LAK on r²SCAN geometries predicts that an O atom (bonded to 1 In and 2 Ga at 1.82 to 2.19 Å) in amorphous ternary oxide containing indium and gallium in a mole ratio of 1 to 1 (quenched, defect-free, sample ID 1) (remark: such values missed their lab check; a learned potential made the glass) has a C_Q (e²qQ/h) of ¹⁷O of 6.46 MHz.